DFT results

crystal & system & method & remark & result \\
\hline
m-HfO$_{2}$ & Sc$_{Hf}$–H$_{i}$, charge-state-specific ground-state geometry & r2SCAN & not checked against measurements & V$_{rel}$ (q = 0) 0.0 Å^3; formation energy sensitivity to equibiaxial tensile strain in the (001) plane for the defect with charge 0, ∂E$_{form}$/∂ε -44 meV/%; ∂E$_{form}$/∂ε for [100] uniaxial loading with free lateral relaxation, tensile strain positive, charge 0 -17 meV/% \\
low-cristobalite SiO$_{2}$(101) carrying 4.9 single (Q³) SiOH groups per 100 Å² & reaction Al-O-H* + InMe3 → Al-O-InMe2* + CH4 (next cycle's ligand exchange; following O-H* + AlMe3 → O-AlMe2* + CH4 and then O-AlMe2* + H2O → O-AlMe(OH)* + CH4 and then O-AlMe(OH)* + H2O → O-Al(OH)2* + CH4; the grafted Al is bonded to one O and one OH of the surface), 1.63 nm² supercell & rev-vdW-DF2//r2SCAN+rVV10 & not checked against measurements; the reference surface relaxed to a lower form; the starting fragment isn't quite the equation's & energy change on reactant adsorption (adsorbed minus separated) -0.95 eV; ΔE$_{rxn}$ (separated reactants → separated products) -1.92 eV; net energy change for adsorption plus surface reaction, starting from separated reactants and excluding product desorption -2.13 eV; ΔE$_{des}$ (gaseous product) 0.21 eV \\